3C-SiC (F-43m), Ir on C's site by r²SCAN => Bader charge of the Ir atom in charge state +1 -2.27 e
InAl7N8 (Cm), substitutional iridium impurity at the aluminum site, ordered-alloy cell, site 4b, N coordination number 4, mean interatomic distance to these N atoms 1.90 Å by r²SCAN (remark: this charge state isn't settled) => Bader charge of the Ir atom in charge state -1 0.48 e, Bader charge of the Ir atom in charge state -2 -0.08 e
hafnium dioxide (Pca2_1), substitutional iridium impurity at the hafnium site by r²SCAN (remark: this charge state isn't settled) => Bader charge of the Ir atom in charge state +1 2.04 e
zinc-blende aluminum arsenide (F-43m), substitutional iridium impurity at the aluminum site by r²SCAN => Bader charge of the Ir atom in charge state +2 -0.17 e
Ir(111) with one atom added on the surface, added Ir atom (originally bonded to 3 Ir) carrying 2 HCOO, 1.59 nm^2 surface supercell by r²SCAN+rVV10 => atoms-in-molecules (AIM) Bader charge of Ir 0.50 e, sum of the Bader charges of the ligands -1.10 e, Δz(Ir), outward positive -0.12 Å, shortest Ir-surface bond distance, d_min 2.40 Å, number of remaining Ir–surface bonds 3
zinc-blende InAs (F-43m), Ir on In's site by r²SCAN+rVV10 => Bader charge of the Ir atom in charge state +2 -0.20 e, Bader charge of the Ir atom in charge state +1 -0.22 e
wurtzite aluminum nitride (P6_3mc), substitutional iridium impurity at the aluminum site by r²SCAN => Bader charge of the Ir atom in charge state -4 -1.21 e
t-zirconium oxide, substitutional iridium impurity at the zirconium site by r²SCAN (remark: this charge state isn't settled) => Bader charge of the Ir atom in charge state +1 2.11 e
substitutional Ir on the Mo site in freestanding 2H-MoSe2 monolayer by HSE06 (remark: such sites, shapes and spins missed their lab check) => net atomic charge of Ir from Bader analysis, charge state -2 0.02 e